According to HSE12s, a (10-10)-oriented surface of Nb2Cu3Al (space group P63/mmc) (4.3 Å thick film) has a magnetization M of 0.00 μB per atom. According to HSE06+D3(BJ), the point defect Bi_Te (next to 1 Ti and 2 Zr) in ZrTiTe4 (space group P2/m) (1/16 substitution) (remark: doubtful: it includes the strain energy of another functional's geometry) has a substitutional energy of 1.48 eV. According to r2SCAN, IrIn2BiO8 (space group Cmmm) (remark: not the ground state) has a calculated bandgap of 0.22 eV. According to r2SCAN, a sheet of Nb5Se2 (space group I4/mmm) (1 layer) has a near-Fermi-level density of states (DOS, window half-width ≈ 0.2 eV) of 0.723 states/eV per atom. At the rVV10 level, titanium diselenide (space group C2/m) shows a near-Fermi-level density of states (DOS, window half-width ≈ 0.4 eV) of 0.377 states/eV per atom. According to PBEsol, a neutral Ca-on-Ba antisite in Ba2Ca2As2O (space group I4/mmm) (35-atom cell, from the pure elements) has a defect formation energy of 0.15 eV. According to MACE-MPA-0 (machine-learned potential), the neutral point defect C_i in ZrCo4Pd (space group F-43m) (supercell size: 24 atoms, reference: pure elements) has a defect formation energy of 1.20 eV. At the HSE06@PBE level, In3Ga4AlP8 (space group Pm) shows a calculated largest energy gap near the Fermi level of 1.795 eV and a calculated energy separation between the highest filled and lowest empty states of 1.795 eV.